{"compound": "TaMn2Ge (110)", "space_group": "Fm-3m", "system": "d_slab = 6.2 Å", "method": "r2SCAN", "work function [eV]": 4.4}